{"compound": "Pr3Os4Ge13", "space_group": "Pm-3n", "method": "r2SCAN", "G-modulus [GPa]": 68, "E-modulus [GPa]": 171}
{"compound": "Cd2AsI", "space_group": "Pmn2_1", "method": "r2SCAN+rVV10 with independent particles and HSE06's gap, where absorption reaches 1 per μm", "optical absorption edge taken at α = 1 μm⁻¹ [eV]": 0.55}
{"compound": "BiTlLi2", "space_group": "Fm-3m", "method": "r2SCAN+rVV10", "atomic volume [A^3/atom]": 22.4}
{"compound": "ZrAl3C3", "space_group": "P63/mmc", "method": "r2SCAN, from the optical spectrum", "intraband plasma frequency [eV]": 4.24}
{"compound": "HgGe5Si2SbAs", "space_group": "P3m1", "method": "r2SCAN", "enthalpy of formation [eV atom⁻¹]": 0.04}
{"compound": "Sn2Al7GeSiSb7", "space_group": "P3m1", "method": "r2SCAN+rVV10", "crystallographic density Dx [g/cc]": 4.40, "formation energy ΔEcp relative to the most competing phases [meV atom⁻¹]": 48, "cohesion energy [eV atom⁻¹]": 3.56}
{"compound": "Mo2MgO7", "space_group": "P2_1", "method": "r2SCAN", "magnetic moment [Bohr magnetons per atom]": 0.00}
{"compound": "Cs2Te2S", "space_group": "Pnma", "method": "r2SCAN", "G-modulus [GPa]": 6, "E-modulus [GPa]": 15}
{"compound": "Al8Sc3Ge", "space_group": "Pmmm", "method": "r2SCAN", "G-modulus [GPa]": 62, "E-modulus [GPa]": 152}
{"compound": "Ti2Zr6Pb16Ba9O25Se2S14", "space_group": "Fmm2", "method": "r2SCAN", "crystallographic density Dx [g/cc]": 6.93, "formation energy ΔEcp relative to the most competing phases [meV atom⁻¹]": 14, "cohesion energy [eV atom⁻¹]": 5.31}
{"compound": "W2CuGaAl4", "space_group": "P2221", "method": "r2SCAN", "magnetic moment [Bohr magnetons per atom]": 0.00}
{"compound": "SiP2O7", "space_group": "P6_3/m", "measured": "SiP2O7 (AIII, monoclinic, P21/c): density 3.046 g/cm³ (single crystal, X-ray density, X-ray diffraction)", "method": "HSE06", "calculated Eg (direct) [eV]": 8.18, "crystallographic density Dx [g/cc]": 2.87, "formation energy ΔEcp relative to the most competing phases [meV atom⁻¹]": -35}